DFT (PBE) gives a neutral missing rubidium atom (8-fold site) in Rb2Bi3 (space group Fmmm, no. 69) (30-atom host supercell, Bi-rich regime) a defect formation energy of 0.73 eV.
revPBE predicts that neutral lithium at an interstitial site in SiO2 (space group P1, no. 1) (24-atom host supercell, Si-rich regime) (remark: doubtful: it includes the strain energy of another functional's geometry) has a defect formation energy of 1.31 eV.
PET-OMat-S (machine-learned potential) predicts that a neutral missing strontium atom in SrPd3O4 (space group Pm-3n, no. 223) (32-atom cell, chemical potentials of the pure elements) has a defect formation energy of 6.38 eV.
DFT (PBEsol) gives a neutral missing chlorine atom in Ba2CuO2Cl (space group R-3m, no. 166) (24-atom cell, chemical potentials of the pure elements) a defect formation energy of 4.49 eV.
PET-MAD-S 1.6 (machine-learned potential) predicts that neutral antisite tin on the antimony sublattice in Au2InSn2Sb (space group P-4m2, no. 115) (24-atom cell, chemical potentials of the pure elements) has a defect formation energy of -0.22 eV.
TPSS gives a neutral missing boron atom in Na3BN2 (space group P2_1/c, no. 14) (24-atom cell, chemical potentials of the pure elements) (remark: doubtful: it includes the strain energy of another functional's geometry) a defect formation energy of 4.92 eV.
DFT (LDA) predicts that a neutral missing oxygen atom (site 1 of 3) in GeTi3O8 (space group C2/m, no. 12) (48-atom cell, chemical potentials of the pure elements) (remark: doubtful: it includes the strain energy of another functional's geometry) has a defect formation energy of 4.28 eV.
SCAN predicts that a neutral Mg-on-Be antisite (site 3 of 3) in MgBe3O4 (space group Cm) (32-atom cell, from the pure elements) (remark: doubtful: it includes the strain energy of another functional's geometry) has a defect formation energy of 0.35 eV.
DFT (PBE) predicts that the neutral aluminum self-interstitial in Al3P2As (space group C222, no. 21) (24-atom cell, chemical potentials of the pure elements) (remark: doubtful: it includes the strain energy of another functional's geometry) has a defect formation energy of 3.54 eV.
DFT (PBE) gives a neutral missing phosphorus atom in cristobalite-like BPO4 (48-atom cell, chemical potentials of the pure elements) (remark: doubtful) a defect formation energy of 15.36 eV.
PET-OMat-S+D3(BJ) (machine-learned potential) gives neutral antisite aluminum on the indium sublattice in InGaAl2O6 (space group R3, no. 146) (40-atom cell, chemical potentials of the pure elements) a defect formation energy of -3.44 eV.
PET-OMat-S (machine-learned potential) predicts that a neutral missing selenium atom (next to 4 Zn) in CdZn5S4Se2 (space group P3m1, no. 156) (36-atom cell, chemical potentials of the pure elements) has a defect formation energy of 3.41 eV.
vdW-DF-cx gives neutral antisite bismuth on the arsenic sublattice (next to 3 Bi) in Bi3As5 (space group R3m, no. 160) (32-atom host supercell, Bi-rich regime) (remark: doubtful: it includes the strain energy of another functional's geometry) a defect formation energy of 0.52 eV.
DFT (PBE) predicts that a neutral N vacancy (site 3 of 4) in GeSi2N4 (space group P21/m) (28-atom cell, from the pure elements) has a defect formation energy of 4.32 eV.
DFT (r2SCAN) gives the neutral oxygen self-interstitial in polar orthorhombic ZrO2 (24-atom host supercell, Zr-rich regime) a defect formation energy of 7.27 eV.
MACE-MPA-0 (machine-learned potential) predicts that a neutral missing oxygen atom in B1 ZnO (32-atom host supercell, O-rich regime) has a defect formation energy of 4.66 eV.
DFT (PBEsol) predicts that a neutral Zr interstitial in HfZr3O8 (space group Amm2) (24-atom cell, from the pure elements) (remark: doubtful: it includes the strain energy of another functional's geometry) has a defect formation energy of 2.30 eV.
DFT (PBEsol) predicts that a neutral missing nitrogen atom (next to 6 In) in YIn2N3 (space group P-3m1, no. 164) (24-atom cell, chemical potentials of the pure elements) has a defect formation energy of 1.61 eV.
DFT (r2SCAN) gives the neutral germanium self-interstitial in ordered Ge0.375Si0.625 (space group P3m1, no. 156) (32-atom host supercell, Si-rich regime) (remark: doubtful: it includes the strain energy of another functional's geometry) a defect formation energy of 3.35 eV.
MEAM (force field) predicts that a neutral Fe vacancy in Fe (space group I4/mmm) (32-atom cell, from the pure elements) has a defect formation energy of 1.92 eV. Experiment gives Fe (Im-3m) a vacancy formation energy of 154 kJ/mol.
DFT (LDA) predicts that a neutral missing sulfur atom (site 1 of 3) in ordered SnS1.5Se0.5 (space group P3m1, no. 156) (24-atom cell, chemical potentials of the pure elements) has a defect formation energy of 1.89 eV.
PBE+D3 predicts that neutral oxygen at an interstitial site in trigonal Te (27-atom cell, chemical potentials of the pure elements) (remark: doubtful: it includes the strain energy of another functional's geometry) has a defect formation energy of -0.58 eV.
DFT (PBEsol) gives a neutral missing oxygen atom (site 1 of 2) in orthorhombic SrHfO3 (space group Pnma, no. 62) (40-atom cell, chemical potentials of the pure elements) a defect formation energy of 6.76 eV.
DFT (PBE) predicts that a neutral missing oxygen atom (site 6 of 8) in ordered Hf0.25Ti0.75O2 (space group Pm, no. 6) (24-atom cell, chemical potentials of the pure elements) has a defect formation energy of 6.16 eV.